Calculated properties

Within transition-state theory on HSE06-D3(BJ)//r²SCAN+rVV10, the reaction [C2H3O2]* + HfCpCl3 → Cl* + [C2H3O2]Hf(C5H5)Cl2* (HfCpCl3 = trichloro(cyclopentadienyl)hafnium) at a full inhibitor layer of acetic acid (bound by AcOH + OH* → C2H3O2* + H2O; 6.7 per nm²), less one molecule per cell, on a-HfO₂ (6.7 OH/nm²) (supercell area 1.19 nm², p_gas = 10 Pa) (remark: not checked against measurements; an unconfirmed saddle; one patch of a glass that a learned potential made; other bonds change too; the product can fall back, so it assumes a further step that takes 1 s; with estimated vibrations) is found to have a log10 of net reaction events per site per second at 150 °C, disregarding competing reactions of -11.2, a log10 of net reaction events per site per second at 250 °C, disregarding competing reactions of -11.0 and a log10 of net reaction events per site per second at 350 °C, disregarding competing reactions of -11.6. The reaction HfCp2Cl2 → Hf(C5H5)2Cl* + Cl* (HfCp2Cl2 = dichlorobis(cyclopentadienyl)hafnium) at a full inhibitor layer of butanethiol (bound by BuSH → C4H9S* + ½ H2; 6.1 per nm²), less one molecule per cell, on bare W(110) surface (supercell area 1.48 nm², p_gas = 10 Pa) was studied in transition-state theory on r²SCAN+rVV10 (remark: not checked against measurements; a product has no bond to the surface, and might desorb; from a constrained structure, not a true saddle; its electronic state is in doubt; the reference layer relaxed to a lower form; with estimated vibrations), where its log10 k_r (reverse reaction, k_r in s⁻¹) at 250 °C equals 7.8. The reaction MoF5* + H2 → MoHF4* + HF on TiN(111), with a full layer of O in the places of the next N, and H on one O in three, carrying the product of O-H* + MoF6 → O-MoF5* + HF (0.93 nm² cell) was studied in RPBE//r²SCAN+rVV10 (remark: not checked against measurements), where its activation barrier from the adsorbed state equals 1.61 eV, its transition-state energy relative to the separated reactants equals 1.60 eV, its reaction energy before product desorption, relative to the separated reactants equals 0.86 eV, its ΔE_rxn (separated reactants → separated products) equals 0.85 eV and its energy of desorption of the volatile product equals -0.01 eV. The reaction C2F3O2* + H2 → CF3COOH + H* at a full inhibitor layer of CF3COOH (bound by CF3COOH + OH* → C2O2F3* + H2O; 3.4 per nm²) on a-SiO₂ (4.1 OH/nm²) (supercell area 1.45 nm², p_gas = 10 Pa) was studied in transition-state theory on HSE06-D3(BJ)//r²SCAN+rVV10 (remark: r2SCAN+rVV10 missed its lab check on layers' densities and losses; one patch of a glass that a learned potential made; the loss may only thin the layer; the slab has a lower form), where its log10 of net reaction events per site per second at 150 °C, disregarding competing reactions equals -19.9, its log10 of net reaction events per site per second at 250 °C, disregarding competing reactions equals -15.7, its log10 of net reaction events per site per second at 350 °C, disregarding competing reactions equals -12.9 and its log10 of net reaction events per site per second at 450 °C, disregarding competing reactions equals -10.9. Within optB88-vdW//r²SCAN+rVV10, the reaction HfCp(NMe2)3 → Hf(C5H5)(NMe2)2* + NMe2* (HfCp(NMe2)3 = (cyclopentadienyl)tris(dimethylamido)hafnium) at a full inhibitor layer of 1-octanethiol (bound by OctSH → C8H17S* + ½ H2; 5.7 per nm²), less one molecule per cell, on bare Ru(0001) surface (slab cell with a surface area of 1.57 nm²) (remark: not checked against measurements; from a constrained structure, not a true saddle; the inhibitors move aside, over an unknown barrier; the reference layer relaxed to a lower form) is found to have a transition-state energy relative to the separated reactants of 5.15 eV, an activation barrier from the adsorbed state of 5.95 eV and a change in transition-state energy due to the inhibitor (inhibited − uninhibited, most favorable site on each) of 6.85 eV. Within transition-state theory on optB88-vdW//r²SCAN+rVV10, (cyclopentadienyl)tris(dimethylamido)hafnium adsorbed on a full inhibitor layer of (dimethylamino)dimethyl(octyl)silane (bound by SiMe2(nOct)(NMe2) → SiC12H28N* + ½ H2; 1.3 per nm²), less one molecule per cell, on bare Cu(111) (1.48 nm² cell, gas at 10 Pa) (remark: not checked against measurements; with estimated vibrations) is found to have a log10(equilibrium coverage) of the molecularly adsorbed species at 250 °C, as a fraction of sites and with reactions neglected of -0.8.